Calculated properties

| Compound | Space group | Theory | K0 [GPa] |
|---|---|---|---|
| CoMn2WO6 | R3 | r2SCAN+U | 152 |
| Ti4CrZn3Ga8 | P4/mmm | DFT (PBEsol) | 123 |